Calculated properties

CrCo2 [Pnma] by r²SCAN -> min. optical phonon freq. at Γ (imag. as negative) 155.5 1/cm
Pt2Pd3Cu [P4/mmm] by EAM (force field) -> min. optical phonon freq. at Γ (imag. as negative) 59.83 1/cm